According to DFT-PBEsol, scandium substituting for cobalt in fluorite-type cobalt disilicide (space group Fm-3m) (remark: not checked against measurements) has an algebraically smallest eigenvalue of Pij, the elastic dipole tensor (positive if the crystal expands) of 3.2 eV, an intermediate eigenvalue of the elastic dipole tensor (positive for lattice expansion) of 25.0 eV and a largest principal value of the elastic dipole tensor (positive for lattice expansion) of 25.0 eV.
At the DD-r2SCAN level, interstitial hydrogen neighboring the oxygen vacancy in hafnium silicate (space group I41/amd) (lowest-energy configuration for each charge state) (remark: not checked against measurements) shows a lowest of the three principal elastic dipole components, charge -3, Fermi level pinned to the VBM (positive = lattice dilation) of 2.0 eV, an intermediate principal component of the defect elastic dipole in charge state -3, Fermi energy at the valence-band maximum, positive for a defect that expands the host of 8.5 eV and a largest principal elastic dipole component, q = -3, Fermi level referenced to and set at the VBM (positive sign for lattice dilation) of 14.8 eV.
At the DFT-PBEsol level, the silicon vacancy neighboring phosphorus substituting for silicon in 4H-silicon carbide (space group P63mc) (most stable configuration on the diffusion path) (remark: a rival form or path lies close; the supercell may bias an open shell's anisotropy; not checked against measurements) shows a lowest of the three principal elastic dipole components, charge -2, Fermi level pinned to the VBM (positive = lattice dilation) of -6.2 eV, an intermediate principal component of the defect elastic dipole in charge state -2, Fermi energy at the valence-band maximum, positive for a defect that expands the host of 1.8 eV and a largest principal elastic dipole component, q = -2, Fermi level referenced to and set at the VBM (positive sign for lattice dilation) of 7.0 eV.
At the hybrid DFT (HSE06) level, hafnium substituting for aluminum in theta-alumina (lowest-energy configuration for each charge state) (remark: not checked against measurements) shows a lowest of the three principal elastic dipole components, charge -1, Fermi level pinned to the VBM (positive = lattice dilation) of 12.3 eV, an intermediate principal component of the defect elastic dipole in charge state -1, Fermi energy at the valence-band maximum, positive for a defect that expands the host of 17.2 eV and a largest principal elastic dipole component, q = -1, Fermi level referenced to and set at the VBM (positive sign for lattice dilation) of 19.1 eV.
At the hybrid DFT (HSE06) level, phosphorus substituting for silicon neighboring boron substituting for silicon in low quartz (silica) (lowest-energy configuration for each charge state) (remark: not checked against measurements) shows a lowest principal elastic dipole moment at charge 0 (positive sign: defect expands the lattice) of -6.3 eV, a second-largest principal component of the elastic dipole tensor for charge state 0 (positive if the defect expands the lattice) of -4.6 eV and a largest principal value of the elastic dipole tensor in charge state 0 (positive for lattice expansion) of 1.8 eV.
At the DFT (r2SCAN) level, Mn on Ga's site in wurtzite GaN (space group P63mc) (in its lowest form at each charge) (remark: not checked against measurements) shows a lowest principal elastic dipole moment at charge 0 (positive sign: defect expands the lattice) of -2.7 eV, a second-largest principal component of the elastic dipole tensor for charge state 0 (positive if the defect expands the lattice) of 2.9 eV and a largest principal value of the elastic dipole tensor in charge state 0 (positive for lattice expansion) of 4.4 eV.
At the DD-r2SCAN level, chromium substituting for lanthanum in hexagonal lanthanum oxide (space group P-3m1) (lowest-energy configuration for each charge state) (remark: the supercell may bias an open shell's anisotropy; not checked against measurements) shows a lowest of the three principal elastic dipole components, charge +1, Fermi level pinned to the VBM (positive = lattice dilation) of -8.9 eV, an intermediate principal component of the defect elastic dipole in charge state +1, Fermi energy at the valence-band maximum, positive for a defect that expands the host of -8.9 eV and a largest principal elastic dipole component, q = +1, Fermi level referenced to and set at the VBM (positive sign for lattice dilation) of 3.0 eV.
According to DFT (r2SCAN), interstitial hydrogen in hafnium oxide (space group Pca21) (lowest-energy configuration for each charge state) (remark: not checked against measurements) has a lowest of the three principal elastic dipole components, charge -1, Fermi level pinned to the VBM (positive = lattice dilation) of -0.8 eV, an intermediate principal component of the defect elastic dipole in charge state -1, Fermi energy at the valence-band maximum, positive for a defect that expands the host of 6.6 eV and a largest principal elastic dipole component, q = -1, Fermi level referenced to and set at the VBM (positive sign for lattice dilation) of 9.0 eV.
According to DD-r2SCAN, the nitrogen vacancy neighboring phosphorus substituting for silicon in beta-silicon nitride (lowest-energy configuration for each charge state) (remark: the supercell may bias an open shell's anisotropy; not checked against measurements) has a lowest of the three principal elastic dipole components, charge -3, Fermi level pinned to the VBM (positive = lattice dilation) of 7.5 eV, an intermediate principal component of the defect elastic dipole in charge state -3, Fermi energy at the valence-band maximum, positive for a defect that expands the host of 11.3 eV and a largest principal elastic dipole component, q = -3, Fermi level referenced to and set at the VBM (positive sign for lattice dilation) of 27.8 eV.
According to DFT (r2SCAN), fluorine substituting for oxygen neighboring aluminum substituting for tin in rutile tin dioxide (lowest-energy configuration for each charge state) (remark: not checked against measurements) has a lowest principal elastic dipole moment at charge 0 (positive sign: defect expands the lattice) of -15.8 eV, a second-largest principal component of the elastic dipole tensor for charge state 0 (positive if the defect expands the lattice) of -12.9 eV and a largest principal value of the elastic dipole tensor in charge state 0 (positive for lattice expansion) of -0.6 eV.
According to DFT (r2SCAN), nitrogen substituting for oxygen neighboring a gallium antisite on the zinc site in IGZO (space group P2/m) (no cation disorder, lowest-energy defect geometry at each charge) (remark: the supercell may bias an open shell's anisotropy; not checked against measurements) has a lowest of the three principal elastic dipole components, charge +1, Fermi level pinned to the VBM (positive = lattice dilation) of -0.5 eV, an intermediate principal component of the defect elastic dipole in charge state +1, Fermi energy at the valence-band maximum, positive for a defect that expands the host of 0.2 eV and a largest principal elastic dipole component, q = +1, Fermi level referenced to and set at the VBM (positive sign for lattice dilation) of 6.4 eV.
According to hybrid DFT (HSE06), interstitial germanium in baddeleyite (zirconia) (most stable configuration on the diffusion path) (remark: a rival form or path lies close; not checked against measurements) has a lowest of the three principal elastic dipole components, charge +4, Fermi level pinned to the VBM (positive = lattice dilation) of 4.0 eV, an intermediate principal component of the defect elastic dipole in charge state +4, Fermi energy at the valence-band maximum, positive for a defect that expands the host of 19.5 eV and a largest principal elastic dipole component, q = +4, Fermi level referenced to and set at the VBM (positive sign for lattice dilation) of 26.8 eV.